crystal; symmetry; system; method; remark; energy of substitution [eV]
Ge3 Sc2 Se3 Te3; #2; point defect S_Se (6-fold site), site fraction 1/9; DFT (PBE); doubtful: it includes the strain energy of another functional's geometry; 0.04
Si (elemental silicon); -; point defect In_Si, site fraction 1/32; SCAN; doubtful: it includes the strain energy of another functional's geometry; 1.39
Ca1 Cu1 P1; #194; point defect Zn_Cu, site fraction 1/8; DFT (r2SCAN); -; 0.67
CoNiSi4; R-3m; Ga substituting for Co, 1 in 4; DFT (PBE); doubtful: it includes the strain energy of another functional's geometry; 3.52
C2 Ge1 Si1; #115; point defect As_C (next to 4 Si), site fraction 1/16; DFT (PBEsol); -; 3.01
Ge3N4 (trigermanium tetranitride); #159; point defect C_N (site 4 of 4), site fraction 1/16; PBE+D3; doubtful: it includes the strain energy of another functional's geometry; 2.72
Pb2 Sc2 Se5; #164; point defect P_Se (next to 3 Sc), site fraction 1/20; rev-vdW-DF2; -; 2.40
Ca2ZnP2; I4/mmm; Na substituting for Ca, 1 in 10; DFT (PBEsol); -; 2.16
CdI2-type hafnium(IV) sulfide; -; point defect Sc_Hf, (0001)-oriented, in-plane biaxial strain of +3%, 1 of 9 sites doped; PBE+D3(BJ); -; 0.44
orthorhombic ruthenium diboride; -; point defect Pd_Ru, site fraction 1/16; DFT (r2SCAN); -; 2.46
Hf1 Si4 Ti1 Zr2; #6; point defect Mo_Zr (site 1 of 2), site fraction 1/8; MACE-MPA-0 (machine-learned potential); -; 1.50
Bi1 Na2 O6 Sb1; #146; point defect Mg_Na (site 2 of 2), site fraction 1/8; MACE-MPA-0 (machine-learned potential); -; -1.88
cuprite (red copper oxide); -; point defect N_O, site fraction 1/8; DFT (PBE); doubtful; 2.50
C2 Nb1 Ta1; #187; point defect S_C (next to 3 Nb and 2 Ta), site fraction 1/16; DFT (PBE); -; 1.26
Ir7 Sc4 Si6; #229; point defect Sb_Si, site fraction 1/12; DFT (PBEsol); doubtful: it includes the strain energy of another functional's geometry; 1.48
Al2 As1 P1; #156; point defect Hg_Al (next to 3 As and 1 P), site fraction 1/18; vdW-DF-C09; doubtful: it includes the strain energy of another functional's geometry; 1.67